We ran r2SCAN+rVV10 on NaCaPuCl6 in P-31c and found that its net magnetic moment is 0.56 μB per atom.
When NbSI in F4̄3m is calculated with r2SCAN+rVV10, the net magnetic moment is 0.17 μB per atom.
When Pd₂CoSc₃ in P4/mmm is calculated with r²SCAN, the net magnetic moment is 0.00 μB per atom.
When AgMnF₄·4H₂O in P2₁/m is calculated with r2SCAN+U+rVV10, the net magnetic moment is 0.22 μB per atom.
We ran r²SCAN on Np₂FeN₃ in Immm and found that its net magnetic moment is 0.73 μB per atom.
We ran r²SCAN on RuCo₃Hf₄ in I4/mmm and found that its net magnetic moment is 0.38 μB per atom.
We ran r2SCAN+U on TaIrCuO₆ in Pc and found that its net magnetic moment is 0.00 μB per atom.
We ran r²SCAN on Ti5Au6Zn in Immm and found that its net magnetic moment is 0.46 μB per atom.
When NpK₂I₂Cl₄ in I4/mmm is calculated with r2SCAN+U, the net magnetic moment is 0.00 μB per atom.
When Ra2CuGe2O7 in P-421m is calculated with r2SCAN+U, the net magnetic moment is 0.00 μB per atom.
We ran r²SCAN on GaTiY₂N in P4/mmm and found that its net magnetic moment is 0.34 μB per atom.
When La2CuIn in P4/mmm is calculated with r²SCAN, the net magnetic moment is 0.13 μB per atom.
When IrGa₂BiO₈ in Cmmm is calculated with r²SCAN, the net magnetic moment is 0.00 μB per atom.
When ZnLa₄Si in F4̄3m is calculated with r²SCAN, the net magnetic moment is 0.21 μB per atom.
We ran r2SCAN+U on PbIn2NpBr8 in P2/m and found that its net magnetic moment is 0.25 μB per atom.
We ran r2SCAN+U on PdMgCuF₆ in P4₂nm and found that its net magnetic moment is 0.00 μB per atom.
When MoCuF₆ in P1̄ is calculated with r2SCAN+U, the net magnetic moment is 0.12 μB per atom.
We ran r2SCAN+rVV10 on Y4NCl6 in Pbam and found that its net magnetic moment is 0.04 μB per atom.
When SnNi₄Zr in F4̄3m is calculated with r²SCAN, the net magnetic moment is 0.11 μB per atom.
We ran r2SCAN+rVV10 on C14H32Cl8Fe2N4O6 in P-1 and found that its net magnetic moment is 0.00 μB per atom.
When Ti3NbCo2 in P4/mmm is calculated with r²SCAN, the net magnetic moment is 0.29 μB per atom.
When half-Heusler MnCoTe is calculated with r²SCAN, the net magnetic moment is 1.33 μB per atom.
We ran r²SCAN on Mn₄Ti₃P₄ in Immm and found that its net magnetic moment is 0.00 μB per atom.
When V₂Y₂Ge₂C in I4/mmm is calculated with r²SCAN, the net magnetic moment is 0.00 μB per atom.
We ran r2SCAN+U on CoNaRbO₃ in C2/c and found that its net magnetic moment is 0.00 μB per atom.
When VTe in P4/nmm is calculated with r2SCAN+rVV10, the net magnetic moment is 0.00 μB per atom.
When TiPaLiS₄ in Imma is calculated with r²SCAN, the net magnetic moment is 0.29 μB per atom.
We ran r²SCAN on RuBi₂O₆ in C2/m and found that its net magnetic moment is 0.00 μB per atom.
We ran r²SCAN on Sc2HfZrO in P4/mmm and found that its net magnetic moment is 0.00 μB per atom.
When AgPd₂Co in R3̄m is calculated with r²SCAN, the net magnetic moment is 0.62 μB per atom.
We ran r²SCAN on Eu2Sc2Ge2O in I4/mmm and found that its net magnetic moment is 1.99 μB per atom.
When C12H16Br2CuN8 in C2/c is calculated with r2SCAN+rVV10, the net magnetic moment is 0.03 μB per atom.